DFT results

According to DFT (PBEsol), AgTlGeF6 (P312, No. 149) (-3% biaxial strain parallel to (0001)) has an E_strain of 6.851 meV atom⁻¹ and a mean in-plane stress σ_∥ (positive = tensile) of -2.017 GPa.